crystal, symmetry, case, theory, remark, electron affinity [eV], experiment
ordered Ge0.5Si0.5O2(100) slab, Cmmm, 9.1 Å film, DFT (PBEsol), -, 5.25, -
CuPt-ordered GaAs0.5Sb0.5(11-20) slab, R3m, 4.2 Å film, DFT (PBEsol), -, 3.83, -
rh-indium sesquioxide(0001) slab, -, 7.2 Å film, DFT-LDA, -, 5.25, In2O3 (Ia-3): electron affinity = 4.5 eV
Hf2ZrS6, C2/m, "2D sheet, 2 layers", PBE+rVV10L, -, 5.30, -
CdMgTe2, P3m1, "(11-20) surface, 4.6 Å film", r2SCAN meta-GGA, -, 3.00, -
Ga3Al2P2As3(100) slab, Imm2, 6.0 Å film, PBEsol+D3(BJ), -, 4.98, -
Hf2SnS3O3, -, 2D sheet, DFT (PBE), doubtful, 4.63, -
berndtite (tin(IV) sulfide), P-3m1, "2D sheet, 4 layers", PBE0@PBE, -, 4.84, SnS2 (P-3m1): electron affinity = 4.24 eV
Janus SnSSe, -, "2D sheet, 1 layer", vdW-DF2, doubtful, 5.55, -
silicon nitride, -, "(0001) surface slab, about 7 Å thick, with As for the outermost N", HSE06@PBE, -, 3.91, -
manganese selenite(100) slab, Pnma, 6.0 Å film, HSE06 hybrid DFT, not the ground state, 3.11, -
wurtzite AlN, P63mc, "(10-10) surface, 13.6 Å film", optB86b-vdW, -, 3.10, AlN (P63mc): electron affinity = 1.9 eV